DFT results

Within r2SCAN, Fe incorporated on the Li sublattice (Fe_{Li}) in ferroelectric LiTaO3 is found to have a distance from the Fe atom to its nearest neighbour, O (charge 0) of 2.06 Å, a displacement of the Fe atom from the lattice site (charge 0) of 0.30 Å, a distance from the Fe atom to its nearest neighbour, O (charge -1) of 2.15 Å and a displacement of the Fe atom from the lattice site (charge -1) of 0.38 Å.